oxygen vacancy with adjacent nitrogen substitution (2 N for 2 O) close to the interface of amorphous SiO₂ on amorphous InGaZnO₄ (model 2), at a depth of 0.5 Å in amorphous InGaZnO₄ from interface 2 by TASK (remark: one site in one model; a metastable level in HSE06; the glass itself may hold the carrier; involves a charge at which two N have bonded as N2 or its anion; the defect moves or rebonds away from this site; a nearby site is lower; a lower state of another sort isn't counted; includes a wider rearrangement of the stack; an unsure charge correction; the same calculation in HSE06 missed its lab check) => +5/+4 trap level above the valence band edge of amorphous InGaZnO₄ 0.42 eV